Simulation summary

Task: estimate the TASK result for LiTi2S3Cl3 (P-31m, trigonal).
Answer: calculated TASK band gap indirectness (E_dir − E_g) 0.16 eV

Q: What does TASK give for Ba3Sr5Si16 (Pm)?
A: The calculated TASK band gap indirectness (E_dir − E_g) is 0.16 eV.

Task: estimate the TASK result for SrCaGe (Pnma).
Answer: calculated TASK band gap indirectness (E_dir − E_g) 0.00 eV

Task: estimate the TASK result for CuP3Se2S6 (P21212, orthorhombic).
Answer: calculated TASK band gap indirectness (E_dir − E_g) 0.07 eV

Task: estimate the TASK result for Ca2OClF (I-4m2).
Answer: calculated TASK band gap indirectness (E_dir − E_g) 0.25 eV

Q: What does TASK give for Cu3PSe2S2 (Pmn21, orthorhombic)?
A: The calculated TASK band gap indirectness (E_dir − E_g) is 0.02 eV.